formula; space group; system; theory; relative energy E_rel (reference: R3m structure) [meV atom⁻¹]
2H-SiC; -; wurtzite-type initial configuration; PBEsol; 2.38
ZnS; P63/mmc; -; PBEsol; 292.9
ordered Mg0.5Zn0.5O; R-3m; -; rigid-ion Morse (force field); -117.9
ordered Cd0.5Zn0.5S; P3m1; -; PBEsol; 0.90
ordered Si0.5Sn0.5; P63mc; -; PBE; -29.30
rock-salt GeC; Fm-3m; -; PET-MAD-S 1.6 (machine-learned potential); 914.1